{"formula": "LuCl3", "sg": "P63/mmc", "xc": "r2SCAN+rVV10", "volume per atom [Å3/atom]": 30.7}
{"formula": "WIr7N16", "sg": "#1", "xc": "DFT (r2SCAN)", "volume per atom [Å3/atom]": 9.3}